- LaYAl2O6 (P-3m1): evGW0+BSE reflectance (589 nm) 10.01 %, refractive index at 589 nm 1.925
- krypton (R-3m): rVV10 energy with respect to the hexagonal close-packed structure 0.00 meV atom⁻¹
- Ti3GaC2 (P63/mmc): PET-OMAD-S (machine-learned potential) ΔEf -0.89 eV per atom
- Ni9InSn2 (P4/mmm): PBEsol ΔEf -0.18 eV per atom